DFT results

bare ruthenium(0001), AlCl3 adsorbed, supercell area of 1.01 nm²
functional: r2SCAN+rVV10
shortest distance from the molecule's Al to the surface's Ru: 2.49 Å
shortest distance from the molecule's Cl to the surface's Ru: 2.46 Å
elongation of the molecule's most stretched Al-Cl bond on adsorption: 10 %
net Bader charge of the adsorbed molecule: 0.07 e